Computed values

crystal & space group & method & reflectance (450 nm) [%] & reflectance (550 nm) [%] & reflectance (633 nm) [%] & reflectance (650 nm) [%] \\
\hline
CuAu$_{5}$Si & P4/mmm, #123 & r2SCAN & 53 & 72 & 79 & 79 \\
Hf$_{2}$MoAl$_{3}$ & R$\bar{3}$m, #166 & r2SCAN & 49 & 49 & 53 & 53 \\
V4P2N & Pbam & r2SCAN & 52 & 57 & 59 & 59 \\
MnRhGa$_{2}$ & P4/mmm, #123 & r2SCAN & 57 & 55 & 55 & 56 \\
Ir$_{3}$Zn & C2/m, #12 & r2SCAN & 62 & 69 & 70 & 70 \\
WRh$_{2}$ & Pnma, #62 & r2SCAN & 63 & 62 & 62 & 62 \\
SrPd$_{2}$Au & R$\bar{3}$m, #166 & r2SCAN & 52 & 56 & 58 & 58 \\
orthorhombic PdSe$_{2}$ & - & r2SCAN+rVV10 & 40 & 40 & 47 & 48 \\
LaRhCuSn$_{2}$ & P4/nmm, #129 & r2SCAN & 40 & 47 & 48 & 51 \\
Pd$_{5}$CuBi$_{2}$ & Pmma, #51 & r2SCAN & 53 & 57 & 58 & 59 \\
TiVMoRh & P4mm, #99 & r2SCAN & 56 & 64 & 68 & 69 \\
Mg3Zn2Ga3 & Cmcm & r2SCAN & 75 & 71 & 67 & 67 \\